Calculated properties

compound; symmetry; system; functional; remark; result
fluorinated monoclinic HfO2(-111), with 18.3 F per nm²; -; one impact of a neutral 25 eV F atom, incident along the normal, aimed at a point 0.1 Å from the highest Hf atom, on a line that passes 0.54 Å from F 1.8 Å above the top and 0.10 Å from Hf at the top, slab at 0 K, depths below the host's highest atom, negative above it; r2SCAN molecular dynamics; one trajectory, not a mean; "shortest projectile–atom distance in the 25.7 fs snapshot 2.05 Å; shortest projectile–atom distance in the 33.2 fs snapshot 1.74 Å; shortest projectile–atom distance in the 56.8 fs snapshot 2.10 Å; shortest projectile–atom distance in the 114.6 fs snapshot 2.07 Å; shortest projectile–atom distance in the 142.3 fs snapshot 1.86 Å; shortest projectile–atom distance in the 225.9 fs snapshot 1.94 Å"
a shorted capacitor of polar (Pca21) Hf0.5Zr0.5O2 (001) between Ti-ended TiN(111) electrodes; -; 8 cation planes thick, ordered alloy, rock-salt TiN strained to fit the film, abrupt single-domain model, polarization counted from cubic fluorite, with Nb in place of all the outermost cations and 1/2 O added for each outermost cation at its top interface, polarized away from the top interface, planes counted from the interface that the polarization points away from; r2SCAN+rVV10; "not checked against measurements; the film became distorted at an interface"; "local cation–anion polar displacement normal to the interface at cation plane 1 0.16 Å; local cation–anion polar displacement normal to the interface at cation plane 2 0.22 Å; local cation–anion polar displacement normal to the interface at cation plane 3 0.23 Å; local cation–anion polar displacement normal to the interface at cation plane 4 0.23 Å; local cation–anion polar displacement normal to the interface at cation plane 5 0.23 Å; local cation–anion polar displacement normal to the interface at cation plane 6 0.23 Å"
a free-standing (100) film of 6 cation layers cut from polar orthorhombic (Pca21) ZrO2; -; polar axis c, 1×2 cell, bare, doped with 1 Nb for Zr and 1 N for O per 51 Å² cell, dopants in the second cation layer; r2SCAN+rVV10; "not checked against measurements; the k-mesh can miss a band edge"; "ionization potential (IP) at the face nearest the dopants 7.43 eV; E_vac − E_VBM at the far surface 7.58 eV; EA (surface nearest the dopants) 3.81 eV; far-side electron affinity 3.96 eV; calculated band-gap energy (counting any surface states) 3.63 eV"
monoclinic ZrO2; P21/c; C_O–La_Zr complex, minimum-energy configuration at every charge state; r²SCAN; not checked against measurements; "lowest eigenvalue of the elastic dipole tensor in charge state -1, with the Fermi level at the VBM (positive for lattice expansion) 16.6 eV; elastic dipole tensor, middle principal component, q = -1, E_F at VBM, positive if the defect expands the lattice 20.2 eV; most positive principal value of the elastic dipole tensor for charge state -1, Fermi level pinned at the VBM (positive for an expansive defect) 28.8 eV"
perovskite-type SrZrO3 co-doped on the Zr sublattice with 1 Mg and 1 W per 8 formula units; -; lowest-energy configuration found, zero stress, space group P-1, pseudocubic axes with a ≤ b ≤ c; PBEsol; not checked against measurements; "unit cell parameter a 4.057 Å; unit-cell dimension b 4.060 Å; lattice parameter c 4.067 Å; V_cell/Z 66.99 Å^3; ⟨B–X–B⟩ angle (B = octahedral cation, X = bridging anion) 156.9 degrees; greatest deviation of any interaxial angle from 90° 0.4 degrees"
hydroxylated MgO(111), with 13.1 bridging OH per nm², after replacing 1.1 OH per nm² by F; -; reaction OH(surface) + HF(g) → F(surface) + H2O(g), 0.92 nm² cell; RPA@PBEsol//r2SCAN+rVV10; not checked against measurements; mean ΔE_rxn from zero up to this coverage -0.94 eV
a-InGaZnO (In:Ga:Zn = 1:1:4); -; O atom (neighbours Ga at 1.85 Å (which has 4 O), Zn at 1.93 Å (5 O), Zn at 1.93 Å (4 O)), defect-free quenched configuration #5; LAK ΔSCF on r2SCAN geometries; "not checked against measurements; a learned potential made the glass"; O 1s BE shift vs. mean O BE of the defect-free film 0.15 eV
CH2CCH surface species on a NiAl(100) slab with aluminum termination; -; -; r2SCAN+rVV10//rev-vdW-DF2; the same calculation in rev-vdW-DF2 missed its lab check; formation energy relative to CH4(g) and H2(g) 2.53 eV